## Sn5ZnO6 in P-3m1
DFT-PBE results
remark: doubtful: it includes the strain energy of another functional's geometry
E_form: -0.81 eV/atom

## ordered Si0.5Ge0.5 in C2/c
PW91 results
remark: doubtful: it includes the strain energy of another functional's geometry
E_form: 0.02 eV/atom

## ZrAg in R-3m
DFT-PBEsol results
density of electronic states g(E) within roughly 0.2 eV on either side of the Fermi level: 1.025 states/eV per atom
mean Fermi speed: 4.067 10⁵ m/s
energy per atom referenced to the P4/nmm structure: 215.9 meV per atom

## ordered BaZr0.5Ti0.5O3 in Fm-3m, -1.5% uniaxial strain along [110]
AM05 results
CBM effective mass: 0.56 m0

## W2MoReSe8 in P3m1, at 6 GPa
PBE+D3(BJ) results
density of electronic states g(E) within roughly 0.4 eV on either side of the Fermi level: 0.240 states/eV per atom
highest spin moment of any atom: 0.000 μB

## ordered Mg0.4Zn0.6O in R3m, at 8 GPa
mBJ results
CBM effective mass: 0.39 m0

## InBGe in P6_3/mmc
DFT-PBEsol results
remark: doubtful
density of electronic states g(E) within roughly 0.2 eV on either side of the Fermi level: 0.194 states/eV per atom

## Ta2O5 in Pmm2, +1.5% shear strain between [001] and [100]
DFT-r2SCAN results
calculated Eg: 2.47 eV
measured: unstrained Ta2O5 (phase not stated): band gap 3.9 eV

## ordered Ba0.5Sr0.5ZrO3 in Fm-3m, at 4 GPa
DFT-PBEsol results
a-axis lattice constant: 8.253 angstrom
density: 5.947 g/cc
mean distance to the closest neighbouring atom: 2.234 angstrom
minimum first-shell coordination distance d_min of Sr: 2.918 angstrom
distance from Sr to its farthest first-shell neighbor: 2.918 angstrom
change in cell volume: -2.288 %

## ordered Ta0.5Nb0.5Co3 in P4/mmm, +1.6% biaxial strain in the (001) plane
DFT-PBE results
density of electronic states g(E) within roughly 0.2 eV on either side of the Fermi level: 0.988 states/eV per atom

## GaSb in I-4m2, at 0.5 GPa
DFT-r2SCAN results
change in cell volume: -0.805 %

## AlB2-type magnesium diboride, +3% uniaxial strain along [1-100]
DFT-PBE results
total density of states (TDOS) at EF: 0.236 states/eV per atom
mean Fermi speed: 8.414 10⁵ m/s
elastic strain energy: 10.32 meV per atom
stress along the uniaxial loading direction (positive for tension): 11.58 GPa